Computed values

With PBEsol+DMFT, we obtain for CoMn$_{2}$S$_{2}$O$_{4}$ (space group Cm) a largest lasting moment of a d shell in the paramagnet of 3.038 μB and a largest instantaneous moment of a d shell of 3.251 μB.
With SevenNet-0 (machine-learned potential), we obtain for a neutral Cu-site vacancy (site 5 of 5) in InZnCu$_{14}$ (space group P4/mmm) (32-atom simulation cell, with respect to the elemental phases) a formation energy of 0.71 eV.
Calculations on a neutral O interstitial in MnWO4 (space group Cmcm) (36-atom cell) with DFT (r2SCAN) (remark: not the ground state) yield a net spin moment of the cell of 28 μB and a largest spin moment on one atom of 4.270 μB.
Calculations on Br on the S site (site 1 of 8) in SnZr$_{2}$HfS$_{8}$ (space group P3m1) (substitution level 1/24) with HSE06+D3(BJ) (remark: doubtful: it includes the strain energy of another functional's geometry) yield a substitution energy of 0.48 eV.
With TM, we obtain for InAg$_{2}$Au(100) (space group I4/mmm) (t$_{film}$ = 8.2 Å) (remark: doubtful) a density of states within about 0.2 eV of the Fermi level of 0.391 states/eV per atom.
Calculations on Cu$_{3}$Au$_{2}$(110) (space group Immm) (t$_{film}$ = 8.6 Å) with SG4 (remark: doubtful: it includes the strain energy of another functional's geometry) yield a surface energy of 1.38 J/m². In the lab, Cu0.6Au0.4 (alloy) shows a mean surface energy of 0.93 J/m² (1123 K).
With DFT (PBEsol), we obtain for Sn$_{2}$Pb$_{2}$MgS$_{5}$(11$\bar{2}$0) (space group R3m) (t$_{film}$ = 4.0 Å) a surface energy of 0.21 J/m².
Calculations on the (110) surface of NaBaHgBi (space group F-43m) (11.3 Å film) with r²SCAN+SOC yield an electron affinity of 2.53 eV.
Calculations on the (101) surface of α-CuAlBr4 (space group P-42c) (10.0 Å film) with HSE12 yield an electron affinity of 2.61 eV.
With DFT (r2SCAN), we obtain for a neutral Pd-site vacancy (12-fold site) in Sn$_{2}$Pd$_{6}$Te (space group P$\bar{6}$2m) (27 atoms per supercell) a mean outward shift of the defect site's first shell of neighbours of -0.038 Å and a largest shift of a host atom of 0.143 Å.
Calculations on a neutral Pd vacancy in Y3PtPd2In3 (space group P31m) (27-atom cell) with hybrid DFT (HSE06) yield a density of states within about 0.4 eV of the Fermi level of 0.557 states/eV per atom.
With MACE-MPA-0 (machine-learned potential), we obtain for AlNiPdHf (space group P$\bar{3}$m1) a formation energy of -0.72 eV per atom.
With DFT (r2SCAN), we obtain for Al$_{3}$Ga$_{5}$N$_{6}$As$_{2}$ (space group P3m1) a lattice constant a of 3.335 Å and a lattice constant c of 22.36 Å.
With SevenNet-0 (machine-learned potential), we obtain for the (001) surface of Sc4In2O (space group I4/mmm) (15.1 Å film) a surface energy of 0.26 J/m².
With WC, we obtain for S on the Se site in Zr$_{2}$Si$_{2}$TeSe (space group P4mm) (25% S doping) (remark: doubtful: differences from other cells or methods may come from unequal k-meshes, smearings or other settings) a density of states within about 0.4 eV of the Fermi level of 0.194 states/eV per atom.
With DFT (PBEsol), we obtain for HgAgRbTe$_{2}$(100) (space group C2/m) (t$_{film}$ = 13.7 Å) an electron affinity of 3.58 eV.
Calculations on K on the Sr site in InAu$_{4}$Sr (space group F$\bar{4}$3m) (25% K doping) with SCAN (remark: doubtful: the k-mesh, or the interpolation on it, may be too coarse) yield a reflectance at 589 nm of 65.98 %, a refractive index at 589 nm of 2.151 and an extinction coefficient at 589 nm of 3.920.
Calculations on Bi on the Nb site in A15 triniobium aluminide (space group Pm$\bar{3}$n) (substitution level 1/24) with DFT (r2SCAN) yield a substitution energy of 0.54 eV.
Calculations on a sheet of MoReS3Te (space group Pmn21) (4 layers) with r²SCAN+D3(BJ) yield a cleavage energy of 0.53 J/m².
With r²SCAN+rVV10, we obtain for AlRuCo$_{3}$Ti$_{3}$ (space group C222$_{1}$) (remark: doubtful: it includes the strain energy of another functional's geometry) an energy of mixing from Ti3Ru4Al and Ti3Co4Al in the I4/mmm structure of 18.09 meV/atom.
Calculations on the (001) facet of BiF$_{3}$ (bismuth trifluoride) (space group Cmcm) (t$_{film}$ = 10.9 Å) with DFT (r2SCAN) yield a surface energy of 0.40 J/m².
Calculations on Al on the Rh site in Rh$_{2}$MnS$_{4}$ (space group I4$_{1}$/amd) (substitution level 1/8) with BEEF-vdW yield a substitution energy of -1.83 eV.
Calculations on a neutral Ni-site vacancy (4-fold site) in Ni$_{3}$PdTiZrHfAs$_{4}$ (space group P1) (33 atoms per supercell) with DFT (r2SCAN) yield a mean outward shift of the defect site's first shell of neighbours of -0.021 Å and a largest shift of a host atom of 0.048 Å.
Calculations on Sn$_{2}$Ge$_{2}$STe$_{3}$ (space group Pm) with r²SCAN+rVV10 yield an electron effective mass of 0.18 electron masses.